We ran rVV10 on Sn7Ge3PbSi [P3m1] (remark: doubtful: it includes the strain energy of another functional's geometry) and found that its energy of mixing from Sn7Ge3Si2 and Sn7Ge3Pb2 in the P3m1 structure is 7.383 meV/atom.